CrFeAl (space group I4mm, no. 107) by r2SCAN meta-GGA -> unscreened Drude ħω_p 3.26 eV, lowest plasmon excitation energy 17.72 eV, percentage of solar radiation absorbed by an opaque slab 46 %, daylight transmittance of a 10 nm film 18 %, mean imaginary part of the interband dielectric function from 800 to 2500 nm 25
YCu2In5 (space group Immm, no. 71) by r2SCAN meta-GGA -> unscreened Drude ħω_p 4.91 eV, lowest unscreened intraband plasma energy over electric-field directions 4.13 eV, lowest plasmon excitation energy 12.00 eV, −ε1/ε2 at 633 nm 0.41, percentage of solar radiation absorbed by an opaque slab 29 %, daylight transmittance of a 10 nm film 13 %
Ca2Ni3CuSb4 (space group P-4m2, no. 115) by r2SCAN meta-GGA -> unscreened Drude ħω_p 4.14 eV, lowest unscreened intraband plasma energy over electric-field directions 3.59 eV, lowest plasmon excitation energy 14.63 eV, −ε1/ε2 at 633 nm 0.07, percentage of solar radiation absorbed by an opaque slab 45 %, daylight transmittance of a 10 nm film 49 %
ZrNbIr6 (space group P4/mmm, no. 123) by r2SCAN meta-GGA -> unscreened Drude ħω_p 5.73 eV, lowest plasmon excitation energy 13.55 eV, percentage of solar radiation absorbed by an opaque slab 40 %, daylight transmittance of a 10 nm film 12 %, hyperbolic spectral bandwidth Δ(ħω) 0.00 eV, mean imaginary part of the interband dielectric function from 800 to 2500 nm 32
SrCaCuGe2Si (space group Fmmm, no. 69) by r2SCAN meta-GGA -> unscreened Drude ħω_p 2.06 eV, lowest unscreened intraband plasma energy over electric-field directions 1.48 eV, lowest plasmon excitation energy 13.50 eV, percentage of solar radiation absorbed by an opaque slab 58 %, daylight transmittance of a 10 nm film 23 %, hyperbolic spectral bandwidth Δ(ħω) 0.00 eV
Ca2InGa2 (space group Cmmm, no. 65) by r2SCAN meta-GGA -> unscreened Drude ħω_p 5.77 eV, lowest unscreened intraband plasma energy over electric-field directions 5.08 eV, lowest plasmon excitation energy 12.12 eV, −ε1/ε2 at 633 nm 0.29, percentage of solar radiation absorbed by an opaque slab 35 %, daylight transmittance of a 10 nm film 28 %
Lu2Ni3B6 (space group Cmmm, no. 65) by r2SCAN meta-GGA -> unscreened Drude ħω_p 3.42 eV, lowest unscreened intraband plasma energy over electric-field directions 2.79 eV, lowest plasmon excitation energy 19.53 eV, −ε1/ε2 at 633 nm 0.24, percentage of solar radiation absorbed by an opaque slab 43 %, daylight transmittance of a 10 nm film 28 %
C14 CeOs2 (space group P63/mmc) by r2SCAN meta-GGA -> unscreened Drude ħω_p 3.25 eV, lowest unscreened intraband plasma energy over electric-field directions 2.94 eV, lowest plasmon excitation energy 14.00 eV, percentage of solar radiation absorbed by an opaque slab 35 %, daylight transmittance of a 10 nm film 12 %, hyperbolic spectral bandwidth Δ(ħω) 0.00 eV
Ca4Pt7Ge6 (space group Im-3m, no. 229) by r2SCAN meta-GGA -> unscreened Drude ħω_p 2.92 eV, lowest plasmon excitation energy 15.89 eV, percentage of solar radiation absorbed by an opaque slab 41 %, daylight transmittance of a 10 nm film 21 %, mean imaginary part of the interband dielectric function from 800 to 2500 nm 45
Ce3Ru4Al12 (space group P6_3/mmc, no. 194) by r2SCAN meta-GGA -> unscreened Drude ħω_p 1.31 eV, lowest unscreened intraband plasma energy over electric-field directions 0.71 eV, lowest plasmon excitation energy 16.22 eV, percentage of solar radiation absorbed by an opaque slab 47 %, daylight transmittance of a 10 nm film 24 %, hyperbolic spectral bandwidth Δ(ħω) 0.00 eV
Sc4GeSe3 (space group I4/mmm, no. 139) by r2SCAN meta-GGA -> unscreened Drude ħω_p 4.20 eV, lowest unscreened intraband plasma energy over electric-field directions 3.50 eV, lowest plasmon excitation energy 18.26 eV, percentage of solar radiation absorbed by an opaque slab 57 %, daylight transmittance of a 10 nm film 44 %, hyperbolic spectral bandwidth Δ(ħω) 0.00 eV
V4P2N (space group Pbam, no. 55) by r2SCAN meta-GGA -> unscreened Drude ħω_p 2.68 eV, lowest unscreened intraband plasma energy over electric-field directions 2.58 eV, lowest plasmon excitation energy 21.47 eV, −ε1/ε2 at 633 nm 0.04, percentage of solar radiation absorbed by an opaque slab 40 %, daylight transmittance of a 10 nm film 20 %
Ni6Zn2Ge (space group P-62m, no. 189) by r2SCAN meta-GGA -> unscreened Drude ħω_p 4.84 eV, lowest unscreened intraband plasma energy over electric-field directions 4.58 eV, lowest plasmon excitation energy 14.86 eV, −ε1/ε2 at 633 nm 0.43, percentage of solar radiation absorbed by an opaque slab 36 %, daylight transmittance of a 10 nm film 33 %
ScCo6Si6 (space group P6/mmm) by r2SCAN meta-GGA -> unscreened Drude ħω_p 3.65 eV, lowest unscreened intraband plasma energy over electric-field directions 2.00 eV, lowest plasmon excitation energy 20.63 eV, −ε1/ε2 at 633 nm 0.04, percentage of solar radiation absorbed by an opaque slab 47 %, daylight transmittance of a 10 nm film 43 %
YHfRhIr (space group F-43m, no. 216) by r2SCAN meta-GGA -> unscreened Drude ħω_p 5.75 eV, lowest plasmon excitation energy 11.00 eV, −ε1/ε2 at 633 nm 0.49, percentage of solar radiation absorbed by an opaque slab 41 %, daylight transmittance of a 10 nm film 44 %, mean imaginary part of the interband dielectric function from 800 to 2500 nm 30
Sc4AgAl3 (space group Pmmm) by r2SCAN meta-GGA -> unscreened Drude ħω_p 3.34 eV, lowest unscreened intraband plasma energy over electric-field directions 2.86 eV, lowest plasmon excitation energy 13.63 eV, −ε1/ε2 at 633 nm 0.09, percentage of solar radiation absorbed by an opaque slab 44 %, daylight transmittance of a 10 nm film 24 %
ZrRhPtCu (space group Pmmm, no. 47) by r2SCAN meta-GGA -> unscreened Drude ħω_p 3.02 eV, lowest unscreened intraband plasma energy over electric-field directions 2.91 eV, lowest plasmon excitation energy 13.49 eV, percentage of solar radiation absorbed by an opaque slab 43 %, daylight transmittance of a 10 nm film 9 %, hyperbolic spectral bandwidth Δ(ħω) 0.00 eV
BaIrSb2 (space group R-3m, no. 166) by r²SCAN+rVV10 -> unscreened Drude ħω_p 3.36 eV, lowest unscreened intraband plasma energy over electric-field directions 2.86 eV, lowest plasmon excitation energy 13.09 eV, percentage of solar radiation absorbed by an opaque slab 59 %, daylight transmittance of a 10 nm film 37 %, hyperbolic spectral bandwidth Δ(ħω) 0.00 eV
Ni8Al2Sb (space group C2/m) by r2SCAN meta-GGA -> unscreened Drude ħω_p 4.19 eV, lowest unscreened intraband plasma energy over electric-field directions 3.98 eV, lowest plasmon excitation energy 18.12 eV, −ε1/ε2 at 633 nm 0.45, percentage of solar radiation absorbed by an opaque slab 37 %, daylight transmittance of a 10 nm film 31 %
Sr2CuAsN (space group P2_1/m, no. 11) by r2SCAN meta-GGA -> unscreened Drude ħω_p 1.82 eV, lowest unscreened intraband plasma energy over electric-field directions 0.52 eV, lowest plasmon excitation energy 1.33 eV, width of the transparent region above the plasmon frequency 0.00 eV, percentage of solar radiation absorbed by an opaque slab 69 %, daylight transmittance of a 10 nm film 56 %
LaPtGe (space group P-6m2, no. 187) by r2SCAN meta-GGA -> unscreened Drude ħω_p 4.02 eV, lowest unscreened intraband plasma energy over electric-field directions 2.99 eV, lowest plasmon excitation energy 13.23 eV, −ε1/ε2 at 633 nm 0.58, percentage of solar radiation absorbed by an opaque slab 47 %, daylight transmittance of a 10 nm film 52 %
CoNi2Cu (space group R-3m) by r2SCAN meta-GGA -> unscreened Drude ħω_p 7.14 eV, lowest unscreened intraband plasma energy over electric-field directions 6.46 eV, lowest plasmon excitation energy 11.45 eV, −ε1/ε2 at 633 nm 0.70, percentage of solar radiation absorbed by an opaque slab 28 %, daylight transmittance of a 10 nm film 23 %
Ca3Pt7Zn2 (space group R-3m, no. 166) by r2SCAN meta-GGA -> unscreened Drude ħω_p 3.21 eV, lowest unscreened intraband plasma energy over electric-field directions 2.34 eV, lowest plasmon excitation energy 11.62 eV, −ε1/ε2 at 633 nm 0.26, percentage of solar radiation absorbed by an opaque slab 38 %, daylight transmittance of a 10 nm film 23 %
YMg5Rh (space group Cmcm) by r2SCAN meta-GGA -> unscreened Drude ħω_p 4.07 eV, lowest unscreened intraband plasma energy over electric-field directions 3.26 eV, lowest plasmon excitation energy 11.60 eV, −ε1/ε2 at 633 nm 0.73, percentage of solar radiation absorbed by an opaque slab 28 %, daylight transmittance of a 10 nm film 27 %
Pt3Ag5 (space group C2/m, no. 12) by r2SCAN meta-GGA -> unscreened Drude ħω_p 5.35 eV, lowest unscreened intraband plasma energy over electric-field directions 4.64 eV, −ε1/ε2 at 633 nm 0.67, percentage of solar radiation absorbed by an opaque slab 28 %, daylight transmittance of a 10 nm film 27 %, hyperbolic spectral bandwidth Δ(ħω) 0.00 eV
Y5Al3 (space group I4/mcm, no. 140) by r2SCAN meta-GGA -> unscreened Drude ħω_p 2.33 eV, lowest unscreened intraband plasma energy over electric-field directions 1.75 eV, lowest plasmon excitation energy 13.00 eV, −ε1/ε2 at 633 nm 0.17, percentage of solar radiation absorbed by an opaque slab 43 %, daylight transmittance of a 10 nm film 32 %
NiPt3B2 (space group C2/m) by r2SCAN meta-GGA -> unscreened Drude ħω_p 5.58 eV, lowest unscreened intraband plasma energy over electric-field directions 5.40 eV, lowest plasmon excitation energy 21.03 eV, −ε1/ε2 at 633 nm 0.25, percentage of solar radiation absorbed by an opaque slab 39 %, daylight transmittance of a 10 nm film 28 %
W3Ru3Pt2 (space group Pmmm, no. 47) by r2SCAN meta-GGA -> unscreened Drude ħω_p 4.93 eV, lowest unscreened intraband plasma energy over electric-field directions 4.39 eV, lowest plasmon excitation energy 13.77 eV, −ε1/ε2 at 633 nm 0.11, percentage of solar radiation absorbed by an opaque slab 33 %, daylight transmittance of a 10 nm film 11 %
LiAcPt2Ge2 (space group P-3m1, no. 164) by r2SCAN meta-GGA -> unscreened Drude ħω_p 5.21 eV, lowest unscreened intraband plasma energy over electric-field directions 2.39 eV, lowest plasmon excitation energy 13.65 eV, −ε1/ε2 at 633 nm 0.21, percentage of solar radiation absorbed by an opaque slab 42 %, daylight transmittance of a 10 nm film 36 %
Sc2Pd5In (space group Pbam, no. 55) by r2SCAN meta-GGA -> unscreened Drude ħω_p 2.56 eV, lowest unscreened intraband plasma energy over electric-field directions 2.26 eV, lowest plasmon excitation energy 9.85 eV, percentage of solar radiation absorbed by an opaque slab 44 %, daylight transmittance of a 10 nm film 17 %, hyperbolic spectral bandwidth Δ(ħω) 0.00 eV
Nb2RuIr (space group P4/mmm, no. 123) by r2SCAN meta-GGA -> unscreened Drude ħω_p 7.42 eV, lowest plasmon excitation energy 12.81 eV, percentage of solar radiation absorbed by an opaque slab 35 %, daylight transmittance of a 10 nm film 11 %, hyperbolic spectral bandwidth Δ(ħω) 0.00 eV, mean imaginary part of the interband dielectric function from 800 to 2500 nm 15
MgPd5Cu4 (space group P4/mmm, no. 123) by r2SCAN meta-GGA -> unscreened Drude ħω_p 5.55 eV, lowest unscreened intraband plasma energy over electric-field directions 5.15 eV, −ε1/ε2 at 633 nm 0.48, percentage of solar radiation absorbed by an opaque slab 36 %, daylight transmittance of a 10 nm film 26 %, hyperbolic spectral bandwidth Δ(ħω) 0.00 eV